DFT results

When Cu2CdI4 (No. 111) is calculated with PET-OMat-S (machine-learned potential), the formation energy is -0.46 eV per atom.